Computed values

[HSE06 hybrid DFT] CaIr₂P₂ (#154): computed VBM–CBM gap = 0.73 eV
[r2SCAN meta-GGA] Th2Re3Mn (P63/mmc): bulk modulus K = 164 GPa
[DFT (PBE)] Na₂Cr₂O₇ (#5): enthalpy of formation = -1.86 eV/atom; vs experiment: Na2Cr2O7 (P-1): formation enthalpy -1962 kJ/mol
[r2SCAN meta-GGA] K₂NaRhH₆ (#225): energy cost of H₂ loss = 1.39 eV per molecule, first-stage gravimetric H₂ release capacity = 2.88 %